Calculated properties

Compound; Functional; Remark; r(Si···O) of the scissile bond in the transition structure [Å]; Magnitude of the TS imaginary frequency with the slab atoms held fixed [1/cm]; net Bader charge of the adsorbate at the transition state [e]; ZPE correction to Ea,fwd [eV]
*OSiO → *SiO + *O over Ru(0001); rev-vdW-DF2; -; 2.12; 173; -0.63; -0.04
the reaction OSiO* → SiO* + O* on Si-terminated C54-TiSi2(111); rev-vdW-DF2; the surface itself rearranges; 2.67; 119; -1.94; -0.01